Calculated properties

Compound; Symmetry; Functional; Absorption cross section per particle volume (C_abs/V) for a small sphere immersed in water, 400 to 700 nm [μm²/μm³]; Absorption cross section per particle volume (C_abs/V) for a small sphere immersed in water, 700 to 1350 nm [μm²/μm³]
YNi₄Sn; Cmmm; DFT (r2SCAN); 24; 4.7
YPdGa5; P4/mmm; DFT (r2SCAN); 13; 4.6
ScMo₂Al; P4mm; DFT (r2SCAN); 9.6; 3.0
CaIrPdGa₂; P4/nmm; DFT (r2SCAN); 21; 4.9